First-principles data

HSE06 predicts that the (001) surface plane of HfGe (space group Fm-3m) (t_film = 21.5 Å) (remark: doubtful: it includes the strain energy of another functional's geometry) has a surface energy of 1.0 J/m². r2SCAN+SOC gives the (001) surface plane of Ti5Ru6Sb (space group Immm) (t_film = 6.5 Å) (remark: doubtful: it includes the strain energy of another functional's geometry) a surface energy of 2.9 J/m². HSE06 gives the (110) surface plane of MgHgSe2 (space group I-42d) (t_film = 4.2 Å) a surface energy of 0.3 J/m². PBEsol gives the (001) surface plane of LaIrIn4 (space group Pmma) (t_film = 22.3 Å) a surface energy of 0.9 J/m².